Simulation summary

DFT-r2SCAN gives GB diffusion of Cu in the Σ5 (310)[001] symmetric tilt GB of fcc Al (remark: this method missed its lab check) a diffusion activation energy along [001], including any defect formation of 0.73 eV, a diffusion activation energy along [13̄0], including any defect formation of 1.39 eV, an activation energy in the easiest direction minus the bulk value of -0.66 eV and a lowest grain-boundary diffusion activation energy relative to bulk, including the segregation energy of -1.10 eV.
LAK on r²SCAN geometries gives an O atom (bonded to 3 In and 1 Ga; 3.24 Å from the defect) at an O vacancy (charge 0; the missing O was bonded to 2 In and 1 Ga; nearest metals Ga at 1.6 Å, In at 2.0 Å, In at 2.6 Å, In at 3.1 Å and In at 3.4 Å) in a-InGaO (In:Ga = 2:1) (remark: such values missed their lab check; a learned potential made the glass) a ¹⁷O quadrupolar coupling constant C_Q of 1.56 MHz.
r²SCAN on r²SCAN+rVV10 geometries gives a vacuum-separated Hf₀.₅Zr₀.₅O₂ (010) slab containing 6 cation planes and constructed from the antipolar orthorhombic structure (space group Pbca) (indexed on a 10.0 × 5.2 × 5.1 Å cell, Hf and Zr in alternate planes, with 2 × (O replaced by NH) on each face per 51 Å² cell) (remark: not checked against measurements; the bare film is only metastable) a reaction energy relative to the bare film per O replaced by NH, with NH₃ consumed and H₂O released (negative if favorable) of 0.948 eV.
r²SCAN on r²SCAN+rVV10 geometries predicts that intact adsorbed SnCl4 on (OH + H)/Si(100)-(2×1) (one pair per dimer, all OH on one side of the row) (coverage 0.85 per nm²) (remark: the surface is metastable, as it has a lower form; at best metastable, as a reacted form is lower) has an adsorbate-induced VL shift vs. the surface before adsorption of 0.85 eV.
DFT-HSE06 gives a pair made of a Ge-for-Si substitution and a N vacancy (GeSi–VN) in β-Si₃N₄ (in its lowest form at each charge) (remark: not checked against measurements) a relaxation volume ΔV_rel of the 0 charge state of 1.1 Å^3.
binary-encounter-Bethe (BEB) theory on Hartree-Fock orbitals with an ωB97M-V threshold gives gaseous Si(NH2)4 (name: tetraaminosilane) (remark: this method missed its lab check) a maximum total electron-impact ionization cross section of 13.3 Å².
DFT-r2SCAN gives an Er-for-Nb substitution (ErNb) in ferroelectric NbLiO₃ (space group R3c) a QTAIM charge of the Er atom with the defect in the 0 charge state of 2.22 e and a QTAIM charge of the Er atom with the defect in the -2 charge state of 2.19 e.
r²SCAN ΔSCF on r²SCAN+rVV10 geometries gives a C atom (in C5HF6O2; bonded to O and 2 C; one of 2 alike) of reacted hexafluoroacetylacetone (enol) (split into C5HF6O2 (on Sn) and H (on O)) on clean rutile SnO₂(110) (coverage 0.78 per nm²) (remark: not checked against measurements; other products may be lower) an initial-state part of the C 1s shift (relative to C bonded to O and 2 C in gaseous Hhfac, a mean over 2 such atoms) of 0.66 eV.
DFT-r2SCAN gives a pair made of a Ge vacancy and a H interstitial defect (V_Ge–Hᵢ) in zinc blende Si₀.₅Ge₀.₅ (an ordered alloy, net spin 0 μB at charge -1 and 1 μB at charge -2) (remark: the same atoms are lower as another defect; the spin is unsure; such energies were too low in their lab check) a vertical defect-to-conduction-band transition energy, initial charge -2 of 0.16 eV and a vertical emission energy for recombination of a valence band hole with the defect in charge state -2 of 0.62 eV.
optB88-vdW on rev-vdW-DF2 geometries gives an ordered monolayer of the phosphonic acid C11H26NO3P (R-PO(OH)2 → RPO3H* + ½ H2, R = 11-aminoundecyl) on bare Au(111) (3.92 molecules per nm², 2 per cell) (remark: not checked against measurements; noisy by about 0.05 eV; without the herringbone reconstruction) a surface work function prior to functionalisation of 5.51 eV.
r²SCAN ΔSCF on r²SCAN+rVV10 geometries gives a Sn atom (in Cl2Sn; bonded to 2 Cl, and to Co of the surface) of reacted SnCl4 (split into Cl2Sn (on Co and Si) and 2 × Cl (on Co and Si)) on bare CoSi2(111), ending in a Si-Co-Si trilayer (coverage 0.91 per nm²) (remark: not checked against measurements; other products may be lower) a shift in Sn 3d5/2 core ionisation energy (binding energy plus adsorbate-free surface work function) relative to tin attached to 4 Cl in SnCl₄ gas of -3.81 eV, a tin 3d5/2 chemical shift (initial-state part, relative to tin bonded to 4 Cl in SnCl₄ vapour, after adding the work function of the surface without adsorbates) of -1.18 eV and a final-state (FS) term of the Sn 3d5/2 CLS (ref. Sn bound to 4 Cl in SnCl₄ gas, adsorbate-free surface WF added) of -2.63 eV.
DD-PBE0 on HSE06 geometries predicts that a pair made of a Zn-for-Al substitution and an Al vacancy (ZnAl–VAl) in sapphire (Al₂O₃) (charge -2, spin 1, about C1 symmetry, nucleus: Al with 6 O at 1.83 to 1.99 Å, 1.92 Å from the atom with the most spin) (remark: the isotropic part lacks core polarization) has a ²⁷Al isotropic hyperfine coupling constant of -12.0 MHz and an axial part b of the aluminum-27 hyperfine interaction (A∥ = A_iso + 2b) of 0.69 MHz.
dielectric-dependent r²SCAN hybrid on r²SCAN geometries gives interstitial hydrogen at the 30° Shockley partial with an indium core in InP (space group F4̄3m) (Burgers vector 1/6⟨112⟩, line along ⟨110⟩, glide plane (111), core structure: glide set, with its core atoms paired along the line, one defect per 16.7 Å of line) (remark: the same calculation in r2SCAN missed its lab check in Si; includes the potential of a charged line, which depends on the cell) a defect–dislocation binding energy for q = +1, positive for attraction of 1.29 eV.
LC-ωPBE-D3(BJ)/SMD//B3LYP-D4 predicts that the aqueous oxidation of the Si-Sb bond of SiH2(OH)-SbH2 (a cluster model of antimony-doped silicon) by ClO⁻ (3 further explicit waters, etchant at 1 mol/L, one-step oxidation) (remark: this method missed its lab check) has a ΔG(separated reactants → reactant complex) at 25 °C of 20.4 kJ mol⁻¹, a Gibbs energy of the transition state relative to the separated reactants (Si-O forms, Sb-O forms, Si-Sb breaks and O-Cl breaks, 25 °C) of 43.9 kJ/mol and a relative Gibbs energy of the post-reaction complex (25 °C, separated reactants as zero) of -378.2 kJ mol⁻¹.
DFT-HSE06 predicts that near-interface V_Al, Si₃N₄ on the polar faces of Al₀.₂₅Ga₀.₇₅N (5.8 Å into the Al0.25Ga0.75N from interface 1, the metal face, (0001), of Al0.25Ga0.75N against Si3N4, at a site bonded to 4 N) (remark: one site in one model; a metastable level; the defect moves or rebonds away from this site; this method missed its lab check) has a Franck–Condon (vertical) charge transition level, +3 → +2, above the Al₀.₂₅Ga₀.₇₅N valence band edge of 2.27 eV, a reorganization energy in the final charge state, q = +3 → +2 of 1.00 eV, a Franck–Condon (vertical) charge transition level, +2 → +3, above the Al₀.₂₅Ga₀.₇₅N valence band edge of 0.32 eV, a reorganization energy in the final charge state, q = +2 → +3 of 0.95 eV and a ΔQ = (Σ mi ΔR_i²)^½ between charge states +3 and +2 of 4.1 amu^½ Å.
ωB97X-D3(BJ) predicts that the transition state of the gas-phase abstraction Sc(N(CH3)2)3 + H → Sc(CH3NCH2)(N(CH3)2)2 + H2 (doublet path) has an interatomic distance R(C-H) of the cleaving bond of 1.27 angstrom, a C–H Mayer BO (bond being broken) of 0.58, a d(H–H) of the forming bond of 1.27 angstrom and a MBO of the forming H–H bond of 0.27.
DFT-r2SCAN predicts that a pair made of C at a substitutional site and N at a substitutional site (CGe–NGe) in diamond-cubic Ge (space group Fd3̄m) (net spin 1 μB at charge -2 and 0 μB at charge -3) (remark: it has rearranged away from the named sites; one charge is never the lowest (negative U); depends on the cell's size; one charge would lose its carrier to a band; such values missed their lab check) has a photoluminescence linewidth at 0 K for recombination of a valence-band hole with the defect in charge state -3 of 0.04 eV.
r²SCAN-D4//ωB97X-D3(BJ) predicts that the product complex of the gas-phase ligand exchange RhCl3 + SiH2I2 → RhCl2I + SiH2ClI (singlet) (remark: not checked against measurements; a ground state's spin is unsure) has an enthalpy at 298 K with respect to the infinitely separated reactants of -172.1 kJ mol⁻¹.
r²SCAN+rVV10 gives the reaction Zn-O + H2 → Zn-H + H-O of one molecule with one Zn-O bond in amorphous ZnSnO3 (at one 2.06 Å bond picked as typical, with the attacked Zn bonded to 5 O, and the leaving O to 2 Sn and 2 Zn at angles of 104°, 109° and 110° to the bond) (remark: barely checked against measurements; a learned potential made the glass; probably about 0.2 eV too low, to judge by coupled cluster on molecules; the search is unsure in glasses with a metal; reducing the cations instead may be far more favourable; the attacked bond doesn't fully break; a higher saddle may lie on the way) a TS energy (relative to the isolated molecule and bare glass) of 1.61 eV and an activation energy relative to the molecule's lowest-energy state next to the bond of 0.83 eV.
r²SCAN+rVV10 gives a periodic (001) heterostructure of alternating BaTiO₃ and BaZrO₃ perovskite layers (2 and 2 cation planes in turn, stress-free, space group Pnc2, pseudocubic axes a ≤ b) (remark: this method missed its lab check; the cell is polar, so this may be a frozen ferroelectric's response) a soft-mode frequency (E ∥ a) of 129 cm⁻¹, a frequency of the b-polarised soft phonon of 129 cm⁻¹, a soft phonon frequency for polarization along c of 138 cm⁻¹, a fractional soft-mode contribution to ε_ion along a of 0.12, a soft-mode share of the b-axis lattice permittivity of 0.12 and a soft-mode dielectric strength normalised to the sum over all polar phonons (E ∥ c) of 0.26.
ωB97M-V/SMD//B3LYP-D4 with no outer waters gives aqueous [Mo(HPO4)(H2O)5]⁺ (octahedral, quartet, ligand bound by 1 phosphoryl O, protonated at phosphoryl O; ligand, in any protonation state: phosphate) a Wiberg bond order between Mo and the ligand's phosphoryl O of 0.56, a smallest WBI between Mo and a coordinated water molecule of 0.31 and a highest WBI among the Mo–H2O bonds of 0.39.
DD-r²SCAN gives a pair made of Be at a substitutional site and O at a substitutional site (BeC–OC) in C (space group Fd3̄m) (in its lowest form at each charge) a relaxation volume (charge state -2, electron reservoir at the VBM) of 6.2 Å^3, a charge-state -2 relaxation volume, Fermi level pinned to the conduction band edge of 4.5 Å^3, a biaxial strain coefficient of the defect formation energy ((001) plane, tensile positive), lowest value over all orientations, charge state -2, Fermi energy at the valence-band edge of -367 meV/%, a maximum dE_f/dε over defect orientations for biaxial tensile strain in the (001) plane, q = -2, EF at the VBM of -240 meV/%, a lowest slope of formation energy vs. tensile strain among defect orientations, uniaxial stress along [110], charge -2, Fermi level at the valence band maximum of -303 meV/% and a maximum strain derivative of the defect formation energy over orientations, uniaxial tension along [110], charge state -2, Fermi level at the VBM of -53 meV/%.
r²SCAN+rVV10 gives Sr/W co-doped tetragonal ZrO₂ (P42/nmc) with 6.25% Sr and 6.25% W on the cation sites (stress-free, one quasi-random Zr28Sr2W2O64 cell) (remark: this method missed its lab check) a mean strain-clamped static permittivity, electronic plus ionic of 40.7, a smallest principal component of the clamped static dielectric tensor of 23.3, an intermediate principal low-frequency dielectric constant at constant strain, ionic plus electronic of 44.3 and a largest eigenvalue of the static dielectric tensor at fixed strain of 54.5.
HSE06-D3(BJ)//r²SCAN+rVV10 gives the reaction O-InEt2* + H2O → O-InEt(OH)* + C2H6 (co-reactant's ligand exchange; following O-H* + InEt3 → O-InEt2* + C2H6; the grafted In is bonded to one O and one OH of the surface) on α-cristobalite SiO₂(101) with a single-silanol density of 4.9 nm⁻² (1.63 nm² cell) (remark: not checked against measurements; includes a rearrangement of the surface) a pre-reaction adsorption energy (negative = energetically favorable) of -0.76 eV.
LAK on r²SCAN geometries gives an O atom (bonded to 1 In and 3 Zn; 2.97 Å from the defect) at interstitial H (charge -1; as H on metal; nearest metals Zn at 1.7 Å, Zn at 1.8 Å, Zn at 2.9 Å, Zn at 2.9 Å and In at 3.1 Å) in amorphous InGaZnO_x (In/Ga/Zn molar ratio 5/1/6) (remark: such values missed their lab check; a learned potential made the glass; usually not the lowest form at this charge) a ¹⁷O quadrupolar coupling constant C_Q of 2.64 MHz.
DFT-HSE06 gives a pair made of a Ca-for-Al substitution and a Zr-for-Al substitution (CaAl–ZrAl) in wurtzite AlN (in its lowest form at each charge) (remark: not checked against measurements) a shift of the defect formation energy on -1.5% hydrostatic volume change, q = -1, Fermi level pinned at the valence band maximum of 438 meV, a shift of the defect formation energy on +1.5% hydrostatic volume change, q = -1, Fermi level pinned at the valence band maximum of -429 meV, a change in defect formation energy at -2% biaxial strain in the (001) plane for charge state -1, with the Fermi level at the VBM of 1344 meV, a change in defect formation energy at +2% biaxial strain in the (001) plane for charge state -1, with the Fermi level at the VBM of -1356 meV, a strain-induced shift in formation energy for the lowest-energy defect orientation, uniaxial stress along [100], -1% strain, q = -1, EF = E_VBM of 228 meV and a strain-induced shift in formation energy for the lowest-energy defect orientation, uniaxial stress along [100], +1% strain, q = -1, EF = E_VBM of -268 meV.
DFT-HSE06 gives an adatom of F on the Se face on free-standing monolayer WSSe (Janus 2H) (remark: such sites, shapes and spins missed their lab check) a vertical distance of F above the outermost atomic plane, charge 0 of 1.77 angstrom, a Bader charge of the F atom in charge state 0 of -0.60 e, a M_tot (spin only, q = -1) of 0.0 μB, a nearest-neighbour F–Se distance in charge state -1 of 2.53 angstrom, a vertical distance of F above the outermost atomic plane, charge -1 of 1.75 angstrom and a Bader charge of the F atom in charge state -1 of -0.80 e.
DFT-HSE06 gives S on O's site next to interstitial H in monoclinic HfO2 (space group P21/c) (charge 0, spin 1/2, on the O site with 3 Hf at a mean 2.08 Å, about C1 symmetry, nucleus: S with 1 H at 1.84 Å and 3 Hf at 2.39 to 2.57 Å, part of the defect, 1.84 Å from the atom with the most spin) (remark: this charge is never the stable one; the isotropic part lacks core polarization) an isotropic hyperfine parameter a for ³³S of 20.0 MHz and a uniaxial hyperfine constant (A∥ − a)/2 of sulfur-33 of 33.1 MHz.
DFT-r2SCAN gives an O atom (bonded to 2 Ga and 1 Zn; 3.54 Å from the defect) at an O vacancy with one H 2.5 Å away (charge -1; as H on metal; the missing O was bonded to 1 Ga and 2 Zn; the metals nearest to the vacant site are Ga at 1.6 Å, Zn at 1.7 Å, Zn at 2.2 Å, Ga at 2.9 Å and Ga at 3.3 Å) in amorphous Ga-Zn oxide (Ga:Zn = 1:1) (remark: such values missed their lab check; a learned potential made the glass; metals trap two of the electrons) a ¹⁷O quadrupolar coupling constant C_Q of 3.98 MHz and a ηQ of 0.32.
DFT-r2SCAN predicts that a Zn atom (bonded to 4 O; 3.73 Å from the defect) at an O vacancy with one H 3.9 Å away (charge -1; as H on metal; the missing O was bonded to 2 In and 1 Zn; the metals nearest to the vacant site are Ga at 1.1 Å, Zn at 1.8 Å, Zn at 2.0 Å, In at 3.3 Å and Zn at 3.4 Å) in amorphous In-Ga-Zn oxide (In:Ga:Zn = 3:1:1) (remark: such values missed their lab check; a learned potential made the glass; it may ionize in a larger cell; metals trap two of the electrons, and in HSE06 such forms are almost never as stable as charge +1) has a nuclear quadrupole coupling constant C_Q of ⁶⁷Zn of -17.4 MHz and a ηQ of 0.42.
transition-state theory on r²SCAN+rVV10 with PBEsol's prefactor gives a single Al adatom at a close-packed step of Rh(100) (remark: this method missed its lab check on barriers; the program warned about an electronic state; the slab's magnetism may be an artefact) a hop-over (roll-over) step-descent rate per path at 25 °C of 2.6e-10 s⁻¹, a hop-over (roll-over) step-descent rate per path at 100 °C of 8.7e-06 s⁻¹, a hop-over (roll-over) step-descent rate per path at 250 °C of 1.2 s⁻¹ and a hop-over (roll-over) step-descent rate per path at 400 °C of 890 s⁻¹.
RPBE//rev-vdW-DF2 gives transfer of one H atom from adsorbed cyclo[C(CHCH₂)CCHCHCH] to the surface, giving cyclo[C(CHCH₂)CCCHCH]*, on the aluminum-terminated (100) facet of NiAl a barrier height from the adsorbed reactant to the transition state of 1.33 eV.